Calculated properties

## BaHfN2 (barium hafnium nitride) (P4/nmm)
PBE results
effective electron mass mn* in the direction of lowest mass: 0.207 mₑ
electron density-of-states effective mass: 0.959 mₑ
energy of the next band above the CBM at the same k-point, relative to the CBM: 0.25 eV
effective hole mass mh* along the direction of smallest mass: 0.572 mₑ
hole effective mass in the heaviest direction: 4.156 mₑ
DOS effective mass md* for holes: 3.475 mₑ

## CaAl2C2 (calcium aluminum carbide) (P-3m1)
r2SCAN results
effective electron mass mn* in the direction of lowest mass: 0.29 mₑ
largest principal value of the conduction-band effective mass tensor: 1.72 mₑ
electron density-of-states effective mass: 1.32 mₑ
energy of the next band above the CBM at the same k-point, relative to the CBM: 3.69 eV
smallest vertical gap to the next band up among states near the conduction band edge: 2.62 eV
effective hole mass mh* along the direction of smallest mass: 0.67 mₑ

## InSn2I4Cl (I4/mcm)
r2SCAN results
effective electron mass mn* in the direction of lowest mass: 0.59 mₑ
largest principal value of the conduction-band effective mass tensor: 0.69 mₑ
electron density-of-states effective mass: 0.99 mₑ
energy of the next band above the CBM at the same k-point, relative to the CBM: 0.09 eV
smallest vertical gap to the next band up among states near the conduction band edge: 0.00 eV
effective hole mass mh* along the direction of smallest mass: 0.83 mₑ

## Cd3AsSeCl (Cm)
r2SCAN results
effective electron mass mn* in the direction of lowest mass: 0.09 mₑ
largest principal value of the conduction-band effective mass tensor: 0.15 mₑ
electron density-of-states effective mass: 0.11 mₑ
energy of the next band above the CBM at the same k-point, relative to the CBM: 2.76 eV
smallest vertical gap to the next band up among states near the conduction band edge: 2.63 eV
energy separation between the CBM and the opposite-spin conduction band edge: 0.00 eV

## Ba2ThPoO6 (P21/c)
r2SCAN results
effective electron mass mn* in the direction of lowest mass: 0.65 mₑ
largest principal value of the conduction-band effective mass tensor: 0.93 mₑ
electron density-of-states effective mass: 0.71 mₑ
energy of the next band above the CBM at the same k-point, relative to the CBM: 0.34 eV
smallest vertical gap to the next band up among states near the conduction band edge: 0.28 eV
energy separation between the CBM and the opposite-spin conduction band edge: 0.00 eV

## KHSe (R3m)
r²SCAN+rVV10 results
effective electron mass mn* in the direction of lowest mass: 0.34 mₑ
largest principal value of the conduction-band effective mass tensor: 0.37 mₑ
electron density-of-states effective mass: 0.34 mₑ
energy of the next band above the CBM at the same k-point, relative to the CBM: 2.64 eV
smallest vertical gap to the next band up among states near the conduction band edge: 2.52 eV
effective hole mass mh* along the direction of smallest mass: 1.50 mₑ

## ThOS (P4/nmm)
r2SCAN results
effective electron mass mn* in the direction of lowest mass: 0.42 mₑ
largest principal value of the conduction-band effective mass tensor: 1.00 mₑ
electron density-of-states effective mass: 0.55 mₑ
energy of the next band above the CBM at the same k-point, relative to the CBM: 1.36 eV
smallest vertical gap to the next band up among states near the conduction band edge: 1.25 eV
effective hole mass mh* along the direction of smallest mass: 0.81 mₑ

## CrSeBr (Pmmn)
r2SCAN results
effective electron mass mn* in the direction of lowest mass: 0.24 mₑ
largest principal value of the conduction-band effective mass tensor: 12.41 mₑ
electron density-of-states effective mass: 2.01 mₑ
energy of the next band above the CBM at the same k-point, relative to the CBM: 0.22 eV
smallest vertical gap to the next band up among states near the conduction band edge: 0.00 eV
effective hole mass mh* along the direction of smallest mass: 0.08 mₑ

## KSn2Br5 (potassium tin bromide) (I4/mcm)
r2SCAN results
effective electron mass mn* in the direction of lowest mass: 0.30 mₑ
electron density-of-states effective mass: 1.23 mₑ
energy of the next band above the CBM at the same k-point, relative to the CBM: 0.34 eV
smallest vertical gap to the next band up among states near the conduction band edge: 0.32 eV
effective hole mass mh* along the direction of smallest mass: 2.04 mₑ
hole effective mass in the heaviest direction: 2.08 mₑ

## ThCr2Si2-type BaCu2S2
r²SCAN+rVV10 results
effective electron mass mn* in the direction of lowest mass: 0.21 mₑ
largest principal value of the conduction-band effective mass tensor: 2.59 mₑ
electron density-of-states effective mass: 0.45 mₑ
energy of the next band above the CBM at the same k-point, relative to the CBM: 1.33 eV
smallest vertical gap to the next band up among states near the conduction band edge: 1.31 eV
energy separation between the CBM and the opposite-spin conduction band edge: 0.00 eV

## Tl3ScCl6 (thallium scandium chloride) (Fm-3m)
r2SCAN results
effective electron mass mn* in the direction of lowest mass: 1.092 mₑ
largest principal value of the conduction-band effective mass tensor: 1.092 mₑ
electron density-of-states effective mass: 2.939 mₑ
energy of the next band above the CBM at the same k-point, relative to the CBM: 0.40 eV
effective hole mass mh* along the direction of smallest mass: 0.742 mₑ
hole effective mass in the heaviest direction: 0.742 mₑ

## RbCaI3 (Pnma)
r2SCAN results
effective electron mass mn* in the direction of lowest mass: 0.98 mₑ
largest principal value of the conduction-band effective mass tensor: 1.81 mₑ
electron density-of-states effective mass: 2.12 mₑ
energy of the next band above the CBM at the same k-point, relative to the CBM: 0.04 eV
smallest vertical gap to the next band up among states near the conduction band edge: 0.00 eV
energy separation between the CBM and the opposite-spin conduction band edge: 0.00 eV